* MgAl₂Se₄ [I4̄2m, no. 121]: GAM lowest optical-branch frequency at the BZ center (negative for an imaginary mode) 95.86 cm⁻¹, mean high-frequency relative permittivity 5.291, polarization-averaged long-wavelength refractive index 2.300, refractive index difference n_e − n_o -0.095